wurtzite zinc(II) oxide in P63mc, hexagonal, Sn–Cu defect pair (Sn_Zn–Cu_Zn), charge +2, spin 1/2, about C1 symmetry, nucleus: Cu with 4 O at 1.89 to 2.30 Å, part of the defect and with the most spin | PBEsol on HSE06 geometries (remark: transition-metal guests' couplings missed their lab check; much of the isotropic part may be the PAW potential's error; the orbital term is left out, and may be large) | ⁶³Cu isotropic hyperfine constant: -172 MHz